clean Si(001)-(2×1) apart from the reaction site, reaction Cl* + H* → HCl(g) (recombinative desorption) at neighbouring atoms of two dimers in one row (Ge-Cl and Ge-H), surface cell area 2.36 nm² by r2SCAN+rVV10 => R(Cl-H) in the transition-state geometry, new bond 1.43 angstrom, TS bond length of the Ge–H bond that is cleaved 2.07 angstrom, TS bond length of the Ge–Cl bond that is cleaved 2.58 angstrom, lower-bound estimate of the transition structure's imaginary frequency 74 cm^-1